Simulation summary

Crystal & Symmetry & System & Method & Remark & Result \\
\hline
(21-30) LaNi2Ir3 surface & P6/mmm & NM calculation & r2SCAN meta-GGA & - & WF 3.82 eV \\
Sc6Ta2C7 & C2/m & (11-1) surface & r2SCAN meta-GGA & - & surface energy σ 1.35 J m⁻² \\
LiHgAl3Si3O12 & P63 & - & r2SCAN meta-GGA & - & compression modulus 57 GPa \\
ScInSe2 & P63/mmc & (0001) surface & r2SCAN+rVV10 & may be polar & surface energy σ 0.65 J m⁻² \\
SrYGa2As3 & P3m1 & - & r2SCAN meta-GGA & - & cell volume per atom 24.8 Å³/atom \\
Ag6GeO4(SO4) & I41/amd & - & r2SCAN meta-GGA & - & ρ 6.55 g/cm³; energy relative to competing phases -15 meV per atom; crystal binding energy relative to isolated atoms 3.78 eV/atom; total density of states (TDOS) at E_F 0.02 per eV per atom \\
TiW2B4 & Immm & - & r2SCAN meta-GGA & - & modulus of rigidity (G) 235 GPa; elastic modulus (E) 567 GPa \\
Na3TlLa3YSe8 & R-3m & - & r2SCAN+rVV10 & - & net magnetization 0.00 μ_B/atom \\
(010) Li2GaTi2IrO8 surface & P212121 & on: cation & r2SCAN+U & - & H2O adsorption energy at a metal or metalloid cation site -1.32 eV; NH3 adsorption energy at a metal or metalloid cation site -1.91 eV; E_ads(H2O) − E_ads(NH3) on a metal or metalloid ion 0.59 eV \\
Sc4Hf4SnC6 & P2/m & - & r2SCAN meta-GGA & - & ρ 7.54 g/cm³; energy relative to competing phases 69 meV per atom; crystal binding energy relative to isolated atoms 6.92 eV/atom; total density of states (TDOS) at E_F 0.21 per eV per atom \\
CdBeS2 & Pca21 & - & HSE06 hybrid DFT & - & calculated lowest direct bandgap 3.61 eV \\
(NO2)8Au(PF6)7F6 & Cmmm & - & HSE06+D3 & - & cell volume per atom 12.6 Å³/atom \\